Calculated properties

diamond cubic Si, Co$_\text{Si}$ defect, total magnetic moment 1 μB for q = 0 and 2 μB for q = -1 / HISS (remark: may be a broken-symmetry spin state; such barriers missed their lab check, and real ones can be far lower) / Marcus barrier for electron capture in charge state 0 0.87 eV / Marcus-theory energy barrier to hole capture, initial charge -1 0.66 eV
bare Ru(0001) slab, pentanenitrile adsorbed, at a gas pressure of 10 Pa, in a 1.01 nm² simulation cell / transition-state theory on rev-vdW-DF2//r²SCAN+rVV10 (remark: this method missed its lab check on desorption) / log₁₀ of the equilibrium fractional surface coverage of the undissociated molecule at 250 °C, reactions excluded 0.0